First-principles data

We ran DFT-PBEsol on theta-TaN [P-6m2] (+1.2% (0001) biaxial strain) and found that its calculated band gap is 0.00 eV. In the lab, unstrained TaN (ε, hexagonal B35) shows a band gap of 0 eV (a metal, no gap).